When one S atom on free-standing monolayer 1H-WS2 with one S vacancy in the upper face (at the transition state for passing through) is calculated with r²SCAN+rVV10 (remark: bonds of the sheet break open; the guest pulls one of the sheet's atoms from its place; changing places with one of the sheet's atoms may be far easier), the height above the mid-plane of the sheet is -0.07 Å, the Bader effective charge of S is -0.81 e, the on-site magnetic moment of S within the PAW radius is 0.00 Bohr magnetons, the d$_{min}$(guest S–sheet W) is 2.20 Å, the maximum atomic displacement in the sheet is 1.20 Å and the E$_{def}$(sheet) is 7.45 eV.
We ran r²SCAN with HSE06 band edges on Re on Zr's site in HfZrO4 [Cmmm] (in the growth that favours it most, with chemical potentials relative to the elements of 0 eV for Re and -6.31 eV for Zr) (remark: the host itself is unstable; the chemical potentials are unsure; not checked against measurements) and found that its E$_{form}$ at the VBM (q = -3) is 14.59 eV and its formation energy (E$_F$ = E$_g$/2) is 0.68 eV.